## FeF3(01-12) at its fivefold site, vacancy left by removing a top Fe atom (originally bonded to 5 F) and 3 F, 1.33 nm² cell
ωB97M-V//r2SCAN+rVV10 results
remark: not checked against measurements
change in energy once the other metal atoms can change sites: -0.69 eV